r2SCAN run on Ti3BeB5 (R32, no. 155) finished: volume = 8.9 A^3/atom
r2SCAN run on Sr2EuMgSi2O8 (P-1, no. 2) (remark: the magnetic order is undecided) finished: largest atomic magnetic moment = 6.71 μB, saturation magnetization = 0.46 T, energy change from FM to the most stable non-FM ordering = 0.0 meV per magnetic atom